Calculated properties

the reaction RhCl(CO)2* → RhCl(CO)* + CO* on Rh(111) precovered with 15.9 Zn per nm², 1.01 nm² cell by r2SCAN+rVV10//rev-vdW-DF2 (remark: the same calculation in rev-vdW-DF2 missed its lab check on clean surfaces' barriers; the slab's lower magnetic state isn't used) -> apparent activation barrier, referenced to the gas-phase reactant -1.66 eV, ΔE_a,app (covered − clean), with gas-phase reference states 2.16 eV
cleavage of adsorbed N₂H₄ to adsorbed NH₂NH plus adsorbed H on Mo(110) precovered to 1.1 PhMe per nm², lateral cell area: 1.75 nm² by r2SCAN+rVV10//rev-vdW-DF2 (remark: the same calculation in rev-vdW-DF2 missed its lab check on clean surfaces' barriers; any barrier to entering the layer is left out) -> apparent activation barrier, referenced to the gas-phase reactant -1.13 eV
BH₂N(C(CH₃)(NCH₃))(CH₃)* → BHN(C(CH₃)(NCH₃))(CH₃)* + H* on the Ru(10-11) surface by rev-vdW-DF2 (remark: this method missed its lab check) -> apparent activation barrier, referenced to the gas-phase reactant -3.61 eV